Simulation summary

Al3GaP2Sb2 (space group Pm) was studied in LDA, where its formation energy equals -0.3 eV/atom. NiAgSn (space group No. 139) was studied in LDA, where its formation energy equals 0.0 eV/atom. Within r2SCAN+SOC, ScCu5 (space group No. 216) (remark: doubtful: it includes the strain energy of another functional's geometry) is found to have a formation energy of -0.2 eV/atom. Cd3HgS3Se (space group No. 6) was studied in r2SCAN+D4, where its formation energy equals -0.7 eV/atom. BeCd5Se2Te4 (space group No. 156) was studied in PBEsol, where its formation energy equals -0.4 eV/atom. YTa3Al8 (space group No. 160) was studied in r2SCAN, where its formation energy equals -0.3 eV/atom. Sr2LaRuO6 (space group No. 2) was studied in PBEsol (remark: not the ground state), where its formation energy equals -2.4 eV/atom. Within r2SCAN, WMoSi2 (space group No. 187) is found to have a formation energy of -0.2 eV/atom. BaRuNiO6 (space group P312) was studied in SCAN+rVV10, where its formation energy equals -1.6 eV/atom. Within PBEsol, KSnP (space group No. 156) is found to have a formation energy of -0.4 eV/atom. CaAg3Ga2 (space group No. 65) was studied in r2SCAN, where its formation energy equals -0.3 eV/atom. Rb2AuCl (space group No. 225) was studied in LDA, where its formation energy equals -1.1 eV/atom. Within rMS-RPBEl, Sc6In4AlGa (space group No. 139) is found to have a formation energy of -0.5 eV/atom. WRu2Ga (space group P4/mmm) was studied in PBEsol, where its formation energy equals -0.2 eV/atom. Within PET-OMat-S (machine-learned potential), CdBeSSe (space group No. 31) is found to have a formation energy of -0.7 eV/atom. Ca2Ag3Sn (space group No. 166) was studied in HSE06 (remark: doubtful: it includes the strain energy of another functional's geometry), where its formation energy equals -0.3 eV/atom. NbWS3Te (space group P3m1) was studied in optB88-vdW (remark: doubtful: it includes the strain energy of another functional's geometry), where its formation energy equals -0.9 eV/atom. Within r2SCAN-L, Y3TiN4 (space group No. 65) is found to have a formation energy of -1.8 eV/atom. Nb4InSiC2 (space group No. 187) was studied in BEEF-vdW, where its formation energy equals -0.5 eV/atom. Within LDA, Ag2ScGaSSe3 (space group No. 1) (remark: doubtful: it includes the strain energy of another functional's geometry) is found to have a formation energy of -0.7 eV/atom. Within HSE06, Ca2AuAs (space group No. 225) is found to have a formation energy of -1.0 eV/atom. HfRu2In (space group No. 225) was studied in r2SCAN, where its formation energy equals -0.5 eV/atom. Within r2SCAN+rVV10, Hf6ZnAg5 (space group Cmm2) is found to have a formation energy of -0.1 eV/atom. Ba3Au2Hg2As4 (space group P-3m1) was studied in LDA (remark: doubtful: it includes the strain energy of another functional's geometry), where its formation energy equals -0.7 eV/atom. Pd2AgSn (space group No. 123) was studied in HSE06 (remark: doubtful: it includes the strain energy of another functional's geometry), where its formation energy equals -0.5 eV/atom. TaNb2Pd6Al3 (space group No. 65) was studied in OFR2, where its formation energy equals -0.6 eV/atom. RuNiAl2 (space group Cmmm) was studied in vdW-DF2 (remark: doubtful: it includes the strain energy of another functional's geometry), where its formation energy equals -0.7 eV/atom. In4NP2As (space group No. 156) was studied in PBEsol, where its formation energy equals 0.0 eV/atom. BaPbLu4O8 (space group No. 38) was studied in MACE-MPA-0 (machine-learned potential), where its formation energy equals -3.2 eV/atom. W4NbC5 (space group No. 38) was studied in HSE06, where its formation energy equals -0.2 eV/atom. Within r2SCAN+D3(BJ), Ga3BN2P2 (space group No. 156) is found to have a formation energy of -0.4 eV/atom. Within HSE06, LiAgIn2Se4 (space group No. 82) is found to have a formation energy of -0.8 eV/atom.